Computed values

Calculations on a neutral Ba vacancy in BaCu2InS4 [I-42m] (32-atom cell, from the pure elements) with LDA (remark: doubtful: it includes the strain energy of another functional's geometry) yield a formation energy of 7.39 eV. With r²SCAN, we obtain for a neutral H interstitial in RhPd3 [Pm-3m] (32-atom cell, Pd-rich) a formation energy of 0.02 eV. With BLYP+D3(BJ), we obtain for a neutral cadmium-site vacancy (V_Cd) (site 3 of 3) in CdSe [R3m] (selenium-rich, 24 atoms/cell) (remark: doubtful: it includes the strain energy of another functional's geometry) a formation energy of 2.26 eV. Calculations on a neutral iodine-site vacancy (V_I) in La2PbI2 [P-3m1] (35-site supercell, all Δμ = 0 relative to the elemental phases) with PBEsol+D3(BJ) (remark: doubtful: it includes the strain energy of another functional's geometry) yield a formation energy of 3.72 eV. Calculations on neutral palladium on the indium site (Pd_In) in La3Pd2CuIn3 [P31m] (27-site supercell, all Δμ = 0 relative to the elemental phases) with r²SCAN+SOC (remark: doubtful: it includes the strain energy of another functional's geometry) yield a formation energy of 0.29 eV. With r²SCAN, we obtain for a neutral antimony-site vacancy (V_Sb) (next to 4 Ga) in Ga4AlSb5 [I-4] (30-site supercell, all Δμ = 0 relative to the elemental phases) (remark: doubtful) a formation energy of 3.51 eV. Calculations on neutral silver on the scandium site (Ag_Sc) (14-fold site) in Sc4Ag2ZnAl [R-3m] (32-site supercell, all Δμ = 0 relative to the elemental phases) with SevenNet-l3i5 (machine-learned potential) yield a formation energy of 0.46 eV. Calculations on a neutral Sn-on-Ca antisite (next to 12 Au and 4 Sn) in Ca3Au8Sn3 [P-1] (28-atom cell, from the pure elements) with GGA-PBEsol yield a formation energy of 2.24 eV.